Calculated properties

Task: estimate the transition-state theory on RPBE//r²SCAN+rVV10 result for the etch step (*O)2Si(OH)2 + H2O(g) → (*O)Si(OH)3 + *OH (H2O breaking the Si-O back bond; once the site has reacted with 1 H2O) on α-quartz SiO2(10-10) with 7.6 vicinal silanols per nm² (1.31 nm² cell) (remark: r2SCAN+rVV10 missed its lab check on barriers; a higher saddle may lie on the way).
Answer: log₁₀ of the barrier-crossing rate (s⁻¹ per free site) from the gas phase at 25 °C and 1 Torr -25.8, log₁₀ of the barrier-crossing rate (s⁻¹ per free site) from the gas phase at 250 °C and 1 Torr -14.0, log₁₀ of the barrier-crossing rate (s⁻¹ per free site) from the gas phase at 600 °C and 1 Torr -7.7, log10 of the elementary-step rate constant in s⁻¹ from the adsorbed state at T = 25 °C -19.2 and log10 of the elementary-step rate constant in s⁻¹ from the adsorbed state at T = 250 °C -5.8

Task: estimate the RPBE//r²SCAN+rVV10 result for the removal of one surface atom as Ge(g) on Ge(110), with one H on each top Ge atom, after adsorbing 4.4 O per nm² (1.36 nm² cell) (remark: not checked against measurements; an upper bound).
Answer: minimum removal energy over the sites sampled, any ligands coming from the surface 5.77 eV

Task: estimate the LDA on r²SCAN+rVV10 geometries result for a substrate-free HfO2 film 6 cation layers thick, cut parallel to the (100) plane of the antipolar Pbca crystal (Miller indices based on a 10.0 × 5.2 × 5.0 Å unit cell, replacement of 3 O with 2 N, 1 such per 26 Å² cell on each surface) (remark: not checked against measurements; the bare film is only metastable).
Answer: substitution energy relative to the bare film per 3 O replaced with 2 N, with NH3 as reactant and H2O as product (negative if favourable) 5.145 eV

Q: What does r²SCAN on r²SCAN+rVV10 geometries give for an Al atom (bonded to 3 Cl, and to F of the surface) of intact adsorbed AlCl3 on (0001) surface of β-Si3N4 with 6.0 F/nm² and 6.0 NH/nm² (at a coverage of 0.67/nm²)?
A: The Bader charge on Al in the ground state is 2.41 e, the Bader charge of Al with the core hole (hole charge included) is 2.64 e and the extra electrons in the adsorbate's Bader volumes with the core hole relative to the ground state (overestimate of charge transfer) is 0.10.